First-principles data

Task: estimate the HSEsol result for SrNi4In2 in I4/mcm.
Answer: density of states within about 0.4 eV of the Fermi level 0.540 states/eV per atom

Task: estimate the HSE06 hybrid DFT result for TiSiO4 in No. 186.
Answer: mean electron effective mass 2.69 electron masses

Q: What does r2SCAN meta-GGA give for Fe3B2 in No. 127?
A: The lattice constant a is 5.525 Å and the lattice constant c is 2.896 Å.

Task: estimate the r2SCAN meta-GGA result for the point defect Vac_Np (q = 0) in NpGe3 in No. 123 (32-atom supercell).
Answer: density of states within about 0.4 eV of the Fermi level 0.626 states/eV per atom, spin polarisation near the Fermi level 4.26 %, net spin moment of the cell 3.043 μB and largest spin moment on one atom 3.521 μB

Q: What does HSE06 hybrid DFT give for the point defect Vac_N (q = 0) (next to 6 Ta) in Ta2WN3 in No. 187 (relative to the pure elements, supercell of 24 atoms) (remark: doubtful: it includes the strain energy of another functional's geometry)?
A: The formation energy is 3.97 eV.

Task: estimate the r2SCAN meta-GGA result for the point defect Vac_N (q = 0) (site 6 of 6) in Sc3AlN4 in No. 10 (relative to the pure elements, supercell of 32 atoms).
Answer: formation energy 4.48 eV

Task: estimate the HSE06 hybrid DFT result for a (10-10)-oriented surface of RbKNaSb in No. 164 (slab thickness = 4.9 Å).
Answer: electron affinity 1.32 eV

Q: What does r2SCAN meta-GGA give for a (111)-oriented surface of delta-Cr (slab thickness = 6.8 Å)?
A: The surface energy is 3.89 J/m².
Experiment gives Cr (Im-3m) a mean surface energy of 2.3 J/m² (at the melting point).

Q: What does PET-MAD-S 1.6 (machine-learned potential) give for the (10-10) surface of NiCuSb2 in P-3m1 (14.0 Å film)?
A: The surface energy is 0.78 J/m².

Task: estimate the rVV10 result for the point defect Li_Ta (site 2 of 2) in 4Hb-TaS2 in No. 194 (substituted fraction x = 1/12).
Answer: density of states within about 0.4 eV of the Fermi level 0.492 states/eV per atom

Q: What does DFT (PBEsol) give for the (100) surface of Ba2CdP2 in Cmc21 (8.9 Å film)?
A: The electron affinity is 2.69 eV.

Q: What does HSE06 hybrid DFT give for BaY2O2 in No. 139 (remark: doubtful: it includes the strain energy of another functional's geometry)?
A: The formation energy is -2.43 eV per atom.